Simulation summary

Task: estimate the r2SCAN meta-GGA result for AgTiBS4 in Cmcm.
Answer: ΔH_f -0.68 eV per atom